Calculations on Ca3IrO6 [R-3] with r²SCAN yield a phonon cutoff frequency of 729 cm-1, a phonon band centre of 342 cm-1, a Θ_D from the first moment of the phonon DOS of 656 K, a largest phonon band gap of 86 cm-1, a zero-point energy (ZPE) of 63.6 meV per atom and a specific heat c_v at 298 K of 0.479 kJ/(kg K).
With r2SCAN+rVV10, we obtain for rhombohedral TlSmS2 [R-3m, no. 166] a one-dimensional rms displacement of Tl atoms at 298 K of 0.149 Å, a one-dimensional rms displacement of Sm atoms at 298 K of 0.091 Å and a one-dimensional rms displacement of S atoms at 298 K of 0.097 Å.
With HSE06 + SOC, we obtain for holes in monoclinic Ag2B2Se3S [C2, no. 5] a maximum PF/τ at room temperature of 24 ×10¹⁰ W/(m K² s), a maximum PF/τ at 600 K of 59 ×10¹⁰ W/(m K² s) and a maximum PF/τ at 900 K of 85 ×10¹⁰ W/(m K² s).
With HSE06 + SOC, we obtain for conduction electrons in monoclinic Sr2BiInO6 [P2_1/c, no. 14] a Seebeck coefficient at 900 K and a carrier concentration of 1e+18 cm⁻³ of -529 uV/K, a Seebeck coefficient at 900 K and a carrier concentration of 1e+19 cm⁻³ of -333 uV/K and a Seebeck coefficient at 900 K and a carrier concentration of 1e+20 cm⁻³ of -152 uV/K.
Calculations on As2SeS2 [P21/c] with r2SCAN+rVV10 and r2SCAN yield an effective LO phonon energy ħω_LO of 26 meV.
With r²SCAN, we obtain for Ba4Cu3ScO9 [Pm-3n] (at 300 K) a median mean free path (MFP) of heat-conducting phonons of 36 nm, a median group speed of heat-conducting phonon modes of 2.9 km s⁻¹ and a thermal-conductivity-weighted median phonon lifetime of 11 ps.
Calculations on KSbP2Se6 [P21] with r2SCAN and r2SCAN+rVV10 yield a largest ω_LO among the polar modes of 529 cm-1.
Calculations on monoclinic Ca2ZnSbAs [P2_1/m, no. 11] (at 300 kelvin) with r2SCAN+rVV10 yield a κ-weighted median phonon group velocity for transport along the most conductive direction of 1.8 km s⁻¹ and a median relaxation time of heat-carrying phonons along the highest-κ direction of 8.6 ps.
Calculations on monoclinic LaMn2AsN2 [P2_1/m, no. 11] with r²SCAN (remark: has imaginary modes; without LO-TO splitting) yield a highest optical phonon frequency at Γ of 678 cm-1.
Calculations on tetragonal barium yttrium tantalate [I4/m, no. 87] with r²SCAN yield a low-frequency dielectric constant of 35.5. Measurements on Ba2YTaO6 (Fm-3m) find a static permittivity of 37.3 (ceramic, microwave frequency).
With r²SCAN, we obtain for monoclinic Li2SrNiH6 [C2/m, no. 12] an average volume per atom of 10.3 Å^3/atom.
With r²SCAN, we obtain for tetragonal CaZr(AsO4)2 [I-4m2, no. 119] a one-dimensional rms displacement of Ca atoms at 0 K of 0.043 Å, a one-dimensional rms displacement of Zr atoms at 0 K of 0.033 Å, a one-dimensional rms displacement of As atoms at 0 K of 0.033 Å and a one-dimensional rms displacement of O atoms at 0 K of 0.058 Å.